Simulation summary

| formula | symmetry | method | result |
|---|---|---|---|
| tetragonal TiCuGe (titanium copper germanide) | P4/nmm | SevenNet-l3i5 (machine-learned potential) | shear modulus (Hill average) 51.72 GPa; Young's modulus (Hill average) 137.6 GPa; elastic constant C11 170.5 GPa; elastic constant C12 123.3 GPa; elastic constant C13 92.41 GPa; elastic constant C33 264.8 GPa |
| triclinic C2FNO | P-1 | rVV10 | shear modulus (Hill average) 3.19 GPa; Young's modulus (Hill average) 8.43 GPa; Poisson's ratio (Hill average) 0.321 |
| tetragonal intermetallic MgY2Al7 | P-4m2 | PET-OMat-S (machine-learned potential) | shear modulus (Hill average) 21.14 GPa; Young's modulus (Hill average) 57.09 GPa; elastic constant C11 81.96 GPa; elastic constant C12 49.05 GPa; elastic constant C13 52.76 GPa; elastic constant C33 103.4 GPa |
| tetragonal Zn4Se2STe | I-42m | Stillinger-Weber (force field) | shear modulus (Hill average) 33.49 GPa; Young's modulus (Hill average) 87.61 GPa; elastic constant C11 109.3 GPa; elastic constant C12 55.90 GPa; elastic constant C13 60.23 GPa; elastic constant C33 113.6 GPa |